First-principles data

compound; symmetry; case; theory; remark; result
Al3Ru4W; I4/mmm, No. 139; -2.25% uniaxial strain along [100], other dimensions held; GGA-PBEsol; -; "density of states within about 0.2 eV of the Fermi level 0.323 states/eV per atom; uniaxial stress, positive in tension -10.36 GPa"
Ga2In2NSb3; P3m1, No. 156; +2.4% shear strain between [11-20] and [0001]; r2SCAN+SOC; -; density of states within about 0.2 eV of the Fermi level 0.129 states/eV per atom
Zr4CN3; Cmmm; -; GGA-PBEsol; -; "density of states within about 0.2 eV of the Fermi level 0.281 states/eV per atom; shear modulus (Hill average) 170.1 GPa; Young's modulus (Hill average) 419.1 GPa; Poisson's ratio (Hill average) 0.232; longitudinal speed of sound in a polycrystal 8.211 km/s; transverse speed of sound in a polycrystal 4.851 km/s"
NiFe2Re; P4/mmm, No. 123; at 2.5 GPa; SOGGA; doubtful: it relaxed to a cell whose proportions differ from the given one's by over 8%; "density of states within about 0.2 eV of the Fermi level 0.983 states/eV per atom; mean Fermi velocity 2.642 10⁵ m/s; spin polarisation near the Fermi level 13.99 %; largest spin moment on one atom 0.604 μB"